Simulation summary

Within r2SCAN, the (111) face of Cr3Pt (space group Pm-3n) (a half-occupied layer of Pt termination above 3 Cr) is found to have a vacuum work function of 4.07 eV.
The (10-11) face of Sr8AuN4 (space group R-3m) (2 Sr termination above 2 N) was studied in r²SCAN+rVV10, where its vacuum work function equals 2.53 eV.
The (001) face of LaFe2Ge2 (space group I4/mmm) (Ge termination above 2 Fe) was studied in r2SCAN, where its vacuum work function equals 4.58 eV.
The (0001) face of ScCo3B2 (space group P6/mmm) (3 Co termination above ScB2) was studied in r2SCAN, where its vacuum work function equals 4.54 eV.
Within r2SCAN, the (0001) face of Sc3Mg3Rh2 (space group P-62m) (3 Sc termination above Mg3Rh2) is found to have a vacuum work function of 2.67 eV.
The (010) face of TlCrO3 (space group Pnma) (O termination above Cr) was studied in r²SCAN+U, where its vacuum work function equals 5.56 eV.
The (001) face of PdAuZn2 (space group P4/mmm) (Zn termination above Pd) was studied in r2SCAN, where its vacuum work function equals 3.59 eV.
Within r2SCAN, the (0001) face of V10Si6C (space group P-31m) (2 V termination above V3Si3) is found to have a vacuum work function of 3.51 eV.
Within r2SCAN, the (0001) face of GdAuSn (space group P6_3mc) (Gd termination above Au) is found to have a vacuum work function of 2.24 eV.
The (001) face of PrNi2P2 (space group I4/mmm) (a half-occupied layer of Pr termination above P) was studied in r2SCAN, where its vacuum work function equals 2.15 eV.
The (110) face of YZrSb (space group I4/mmm) (Zr termination above YSb) was studied in r²SCAN+rVV10, where its vacuum work function equals 3.45 eV.
Within r2SCAN, the (0001) face of GdAgGe (space group P-62m) (Ag3Ge2 termination above Gd3Ge) is found to have a vacuum work function of 4.77 eV.